Computed values

Task: estimate the DD-PBE0 on HSE06 geometries result for S on O's site next to W on Hf's site in monoclinic HfO2 (P21/c) (charge 0, spin 1, on the O site with 3 Hf at a mean 2.08 Å, about C1 symmetry, nucleus: O with 1 W at 2.10 Å and 3 Hf at 2.13 to 2.25 Å, 2.1 Å from the atom with the most spin).
Answer: isotropic ¹⁷O hyperfine coupling a -1.67 MHz, axial ¹⁷O hyperfine coupling b (A∥ = a + 2b) -2.70 MHz, quadrupole coupling eQVzz/h of ¹⁷O -1.46 MHz and net spin on the atom (in its Voronoi cell) 0.071 electrons

Q: What does r2SCAN on HSE06 geometries give for the Mo_Al defect in α-Al2O3 (charge -1, spin 1, about C3 symmetry, nucleus: O with 4 Al at 1.85 to 1.98 Å, 3.8 Å from the atom with the most spin, mean of 3 alike) (remark: in a test radical the isotropic part was over 25% off the all-electron value)?
A: The isotropic ¹⁷O hyperfine coupling a is -1.16 MHz and the axial ¹⁷O hyperfine coupling b (A∥ = a + 2b) is -0.22 MHz.